Calculated properties

rhombohedral GaAlN2 (No. 166)
functional: revTPSS
calculated band-gap energy: 2.60 eV

WRu6Ti5 (Cmmm)
functional: HSEsol
calculated band-gap energy: 0.00 eV

tetragonal PbAl8 (No. 139)
functional: HSE
calculated band-gap energy: 0.00 eV

rhombohedral La3Te4 (No. 166)
functional: optB88-vdW
calculated band-gap energy: 0.00 eV

monoclinic CrMgF5 (No. 15), at the lattice parameters of MnCrF5
functional: HSEsol
calculated band-gap energy: 4.54 eV

Na2VS2F (C2/m), +2.25% shear strain between [010] and [100]
functional: r²SCAN
remark: doubtful: so small a gap may close between the k-points
calculated band-gap energy: 0.10 eV

orthorhombic Bi2Te3 (No. 43)
functional: PBEsol+D3
calculated band-gap energy: 0.26 eV
lab value: Bi2Te3 (phase not stated): band gap 0.13 eV (single crystal, 298 K, indirect, from absorption edge shape, optical transmission)

monoclinic TlNiSe (No. 12)
functional: vdW-DF-cx
calculated band-gap energy: 0.00 eV

hexagonal GdCsSe2 (No. 194), at the lattice parameters of CsGdS2
functional: HSE
calculated band-gap energy: 2.16 eV

D022 Pt3V (No. 139), +1.5% biaxial strain parallel to (100)
functional: WC
calculated band-gap energy: 0.00 eV

tetragonal Cd8Mg (No. 139)
functional: HSE
calculated band-gap energy: 0.00 eV

rhombohedral AlZnCoBa (No. 160), +1.5% biaxial strain parallel to (11-20)
functional: PBEsol+DMFT
calculated band-gap energy: 0.00 eV

monoclinic AlCu4Co2 (No. 12), -3% (001) biaxial strain, out-of-plane dimension fixed
functional: r²SCAN
calculated band-gap energy: 0.00 eV

tetragonal CuTaTi2 (No. 139)
functional: WC
calculated band-gap energy: 0.00 eV

trigonal Mo3NbSe7Te (No. 156), +2% (0001) biaxial strain, out-of-plane dimension fixed
functional: HSE06+D3(BJ)
calculated band-gap energy: 0.00 eV

inverse Heusler Fe2CoSi (F-43m), +3% biaxial strain in the (001) plane
functional: HSE12s
calculated band-gap energy: 0.00 eV

Ni2SiO4 (Fd-3m), -1% uniaxial strain along [111]
functional: HSE
remark: doubtful: two programs disagree under PBEsol
calculated band-gap energy: 4.59 eV

orthorhombic VTiHf2O8 (No. 71)
functional: HSE
calculated band-gap energy: 2.86 eV

rhombohedral MoV3Nb2 (No. 166), -1% biaxial strain parallel to (0001)
functional: GGA-PBEsol
calculated band-gap energy: 0.00 eV

MgPtO3 (P6322)
functional: DFT-LDA
calculated band-gap energy: 1.67 eV

YZrNO2 (I212121), at 12 GPa
functional: r²SCAN
calculated band-gap energy: 2.78 eV

C6H3Cl3 (C2/c), -1.6% biaxial strain in the (001) plane
functional: rVV10
calculated band-gap energy: 3.44 eV

Ba3RhC3N3 (P63/m), +1.6% uniaxial strain along [11-20]
functional: HSE
calculated band-gap energy: 0.99 eV

tetragonal AgRbC2 (No. 131)
functional: r²SCAN
calculated band-gap energy: 2.83 eV